ZrSnPtS₆ (#156), applied [11-20]–[1-100] shear of +0.75% | r2SCAN+D3(BJ) | energy relative to the unstrained cell 0.228 meV/atom | shear stress 0.457 GPa
stannite Cu2ZnGeSe4 (I-42m), +3.6% shear strain between [001] and [100] | DFT (LDA) | energy relative to the unstrained cell 3.627 meV/atom | shear stress 1.556 GPa
KInO2 (P63/mmc), +1% biaxial strain in the (11-20) plane | DFT (LDA) | energy relative to the unstrained cell 1.744 meV/atom | mean in-plane stress, positive in tension 1.979 GPa
Pb₂MgSSe₂ (#44), uniaxial [100] strain of +0.75% | DFT-r2SCAN | energy relative to the unstrained cell 0.336 meV/atom | uniaxial stress, positive in tension 0.558 GPa
ordered LiCl₀.₅I₀.₅ (#122), +3% (001) biaxial strain, out-of-plane dimension fixed | DFT (LDA) | energy relative to the unstrained cell 5.811 meV/atom | mean in-plane stress, positive in tension 1.172 GPa
wurtz-kesterite Cu₂ZnSiS₄, -1.2% (100) biaxial strain | SevenNet-l3i5 (machine-learned potential) | energy relative to the unstrained cell 1.875 meV/atom | mean in-plane stress, positive in tension -1.371 GPa
Ca2SSe (R-3m), +1.5% biaxial strain in the (0001) plane | WC | energy relative to the unstrained cell 3.131 meV/atom | mean in-plane stress, positive in tension 1.516 GPa
AlB₂N₂P (#119), under uniaxial strain of +3% in the [110] direction, other dimensions fixed | PET-OMAD-S+D3(BJ) (machine-learned potential) | energy relative to the unstrained cell 9.128 meV/atom | uniaxial stress, positive in tension 10.20 GPa
NaCl-type CdS, +0.5% (110) biaxial strain | DFT-r2SCAN | energy relative to the unstrained cell 0.440 meV/atom | mean in-plane stress, positive in tension 0.697 GPa
Ba2LuPO6 (Fm-3m), -0.8% biaxial strain in the (001) plane | PET-MAD-S 1.6 (machine-learned potential) | energy relative to the unstrained cell 1.724 meV/atom | mean in-plane stress, positive in tension -2.772 GPa
Ca₂Co₄B₄ON (#65), uniaxial [100] strain of -2.4% | CHGNet 0.3.0 (machine-learned potential) | energy relative to the unstrained cell 2.527 meV/atom | uniaxial stress, positive in tension -3.107 GPa
SrCO₃ (#160), under uniaxial strain of +2% in the [1-100] direction, other dimensions fixed | r2SCAN+D3(BJ)-ATM | energy relative to the unstrained cell 2.427 meV/atom | uniaxial stress, positive in tension 2.988 GPa
SnS₂ (#227), applied [001]–[110] shear of +5.4% | DFT-PBEsol | energy relative to the unstrained cell 7.320 meV/atom | shear stress 1.876 GPa
fcc Ir (#225), uniaxial [111] strain of -0.75% | PET-OMAD-S (machine-learned potential) | energy relative to the unstrained cell 1.813 meV/atom | uniaxial stress, positive in tension -5.510 GPa
Sn₃GeS₂Se₆ (#156), +0.8% (0001) biaxial strain | r2SCAN+D3(BJ) | energy relative to the unstrained cell 1.376 meV/atom | mean in-plane stress, positive in tension 1.110 GPa
InGa₂Al₃Sb₆ (#156), -2% (11-20) biaxial strain | AM05 | energy relative to the unstrained cell 7.875 meV/atom | mean in-plane stress, positive in tension -2.105 GPa
ScTlSnBr6 (P312), +1.5% uniaxial strain along [1-100], other dimensions held | DFT-PBEsol | energy relative to the unstrained cell 0.738 meV/atom | uniaxial stress, positive in tension 0.449 GPa
SrNiAuCd (#160), +3% (11-20) biaxial strain | DFT-PBEsol (remark: doubtful) | energy relative to the unstrained cell 7.996 meV/atom
ordered Cd₀.₂Zn₀.₈Se (#160), -0.75% (0001) biaxial strain | PET-MAD-S 1.6 (machine-learned potential) | energy relative to the unstrained cell 0.900 meV/atom | mean in-plane stress, positive in tension -0.834 GPa
NbV3Ni8 (Immm), -0.5% biaxial strain in the (001) plane | CHGNet 0.3.0 (machine-learned potential) | energy relative to the unstrained cell 0.650 meV/atom | mean in-plane stress, positive in tension -1.750 GPa
Cs₂Al₂P₂S (#12), +2% (001) biaxial strain | DFT-PBEsol | energy relative to the unstrained cell 5.066 meV/atom | mean in-plane stress, positive in tension 1.443 GPa
tetragonal SiS2 (I-42d), -3% uniaxial strain along [001] | DFT-r2SCAN | energy relative to the unstrained cell 1.633 meV/atom | uniaxial stress, positive in tension -0.768 GPa
wurtzite SiC, applied [11-20]–[1-100] shear of +6.75% | DFT-PBEsol | energy relative to the unstrained cell 28.83 meV/atom | shear stress 13.21 GPa
MgGeN2 (P3m1), -1% uniaxial strain along [0001] | AM05 | energy relative to the unstrained cell 1.019 meV/atom | uniaxial stress, positive in tension -2.542 GPa
ordered Mg₀.₅Cd₀.₅S (#156), uniaxial [1-100] strain of -1% | BEEF-vdW | energy relative to the unstrained cell 0.446 meV/atom | uniaxial stress, positive in tension -0.500 GPa
RbCdIrBr₄Cl₂ (#5), +2.4% (100) biaxial strain | DFT-r2SCAN | energy relative to the unstrained cell 2.546 meV/atom | mean in-plane stress, positive in tension 0.496 GPa
MgLa₂SnO₆ (#148), uniaxial [0001] strain of +2.4% | DFT-PBEsol | energy relative to the unstrained cell 4.400 meV/atom | uniaxial stress, positive in tension 4.534 GPa
ordered GaSe₀.₅S₀.₅ (#160), uniaxial [1-100] strain of +1% | SevenNet-l3i5+D3(BJ) (machine-learned potential) | energy relative to the unstrained cell 0.522 meV/atom | uniaxial stress, positive in tension 0.732 GPa
Pt2AgAu5 (I4/mmm), -2% uniaxial strain along [110] | EAM (force field) | energy relative to the unstrained cell 1.169 meV/atom | uniaxial stress, positive in tension -1.136 GPa
Ga₂AlN₂P (#44), +1.5% (100) biaxial strain | WC | energy relative to the unstrained cell 5.824 meV/atom | mean in-plane stress, positive in tension 4.547 GPa
ordered Ge₀.₁₂₅Si₀.₈₇₅ (#215), uniaxial [111] strain of -1.2% | GFN1-xTB (tight binding) | energy relative to the unstrained cell 1.375 meV/atom | uniaxial stress, positive in tension -1.648 GPa
BaTiF₆ (#166), uniaxial [11-20] strain of -1.2% | DFT-r2SCAN | energy relative to the unstrained cell 0.549 meV/atom | uniaxial stress, positive in tension -1.038 GPa